## cubic ZrRhAs(1 1 0) surface in F-43m, 8.5 Å thick film
HLE17 results
E_vac − E_VBM: 4.53 eV

## Nb2MoZn in P4/mmm, (110) surface, 11.5 Å film
TASK results
DOS within ~0.2 eV of EF: 0.654 states/eV per atom

## orthorhombic SiS in Cmc21, two-dimensional (2D) nanosheet, 2 layers thick
HSE06+D3 results
electron affinity: 4.46 eV

## Ta3MoC4 in Pm-3m
DFT-LDA results
remark: doubtful
ΔE_mix vs. Fm-3m TaC and Fm-3m MoC: -2.534 meV per atom

## La4PdNi in P4/mcc, neutral La interstitial, 24-atom cell
HSE06 hybrid DFT results
DOS within ~0.4 eV of EF: 0.856 states/eV per atom

## monoclinic Pd5Se4 in P21/c
HSE06 hybrid DFT results
calculated VBM–CBM gap: 0.00 eV

## orthorhombic MnCuPt8Pd6 in Cmmm
PET-OMat-S (machine-learned potential) results
formation energy: -0.13 eV atom⁻¹

## monoclinic NbVAs2Te2 in C2/c
PBEsol+DMFT results
largest paramagnetic-state d-shell local moment at long times: 1.257 Bohr magnetons
largest unscreened (instantaneous) d-shell local moment: 2.204 Bohr magnetons
mass enhancement factor: 2.095